Ir1 Mo2 O8 Ti1 (P2/m, No. 10)
functional: RPBE
calculated E_g: 0.00 eV

Hf1 Si8 Ti1 V2 (Cm, No. 8)
functional: r2SCAN+D3(BJ)
calculated E_g: 0.00 eV

Al4 As1 P2 Sb1 (Pm, No. 6)
functional: HSE06@PBE
calculated E_g: 1.16 eV

Ru (Cmcm)
functional: DFT (PBE)
calculated E_g: 0.00 eV
experiment: Ru (hexagonal, P63/mmc): band gap 0 eV (a metal, no gap)